First-principles data

* NiAg2SnTe4 (I-42m): DFT (r2SCAN) density 6.199 g/cm³, mean distance to the nearest neighbour 2.588 Å, lattice constant a 6.109 Å, lattice constant c 12.97 Å, mean distance from the Ni site to its 4 nearest neighbours 2.468 Å
* CaPb2TeO6 (C2/m, no. 12): hybrid DFT (HSE06) density 7.874 g/cm³, mean distance to the nearest neighbour 2.083 Å, lattice constant a 9.956 Å, lattice constant b 5.799 Å, lattice constant c 5.992 Å, β of the conventional cell 124.2 °; vs observed: CaPb2TeO6 (monoclinic): density 7.888 g/cm³ (X-ray density)
* Li2SnO3 (C2/c): DFT (r2SCAN) density 4.263 g/cm³, mean distance to the nearest neighbour 1.925 Å, lattice constant a 9.980 Å, lattice constant b 5.803 Å, lattice constant c 5.846 Å, β of the conventional cell 123.8 °; vs observed: Li2SnO3 (β, C2/c): density 4.98 g/cm³ (single crystal, X-ray density, X-ray diffraction)
* Mg3CuAl3Ge2 (P-62m, no. 189): DFT (r2SCAN) density 3.880 g/cm³, mean distance to the nearest neighbour 2.610 Å, lattice constant a 6.677 Å, lattice constant c 4.020 Å, mean distance from the Cu site to its 9 nearest neighbours 2.601 Å
* Sr2CaI6 (P-62m, no. 189): DFT (r2SCAN) density 4.861 g/cm³, mean distance to the nearest neighbour 3.430 Å, lattice constant a 8.923 Å, lattice constant c 4.839 Å, mean distance from Sr to its 9 nearest neighbours 3.554 Å, mean distance from Ca to its 9 nearest neighbours 3.409 Å
* NaZn2AlO4 (I-42m, no. 121): DFT (r2SCAN) density 4.315 g/cm³, mean distance to the nearest neighbour 1.881 Å, lattice constant a 4.832 Å, lattice constant c 8.068 Å, mean distance from the Na site to its 4 nearest neighbours 2.238 Å
* InBiSb2Se2Te4 (Pm): r2SCAN+D3(BJ) density 6.666 g/cm³, mean distance to the nearest neighbour 2.916 Å, lattice constant a 7.316 Å, lattice constant b 4.213 Å, lattice constant c 10.27 Å, β of the conventional cell 103.5 °
* Ir2AuZn3 (P4/mmm, no. 123): DFT (PBEsol) density 15.42 g/cm³, mean distance to the nearest neighbour 2.600 Å, lattice constant a 3.080 Å, lattice constant c 8.826 Å, mean distance from the Ir site to its 12 nearest neighbours 2.732 Å
* AgIn4AlSe8 (P-42m, no. 111): DFT (r2SCAN) density 5.105 g/cm³, mean distance to the nearest neighbour 2.517 Å, lattice constant a 5.838 Å, lattice constant c 11.70 Å, mean distance from the Ag site to its 4 nearest neighbours 2.653 Å
* Na4BrF3 (Pm-3m): DFT (r2SCAN) density 2.830 g/cm³, mean distance to the nearest neighbour 2.560 Å, lattice constant a 5.121 Å, mean distance from F to its 6 nearest neighbours 2.560 Å, mean distance from Br to its 6 nearest neighbours 2.560 Å
* TaNbWMo (P4mm, no. 99): DFT (r2SCAN) density 13.76 g/cm³, mean distance to the nearest neighbour 2.787 Å, lattice constant a 3.219 Å, lattice constant c 6.449 Å, mean distance from the Mo site to its 8 nearest neighbours 2.785 Å; vs observed: TaNbWMo (bcc, Im-3m): density 13.75 g/cm³ (as-cast, near-equiatomic)
* ordered Mo0.5W0.5Pt5 (C2/m, no. 12): DFT (r2SCAN) density 20.19 g/cm³, mean distance to the nearest neighbour 2.721 Å, lattice constant a 7.835 Å, lattice constant b 7.939 Å, lattice constant c 6.216 Å, β of the conventional cell 108.4 °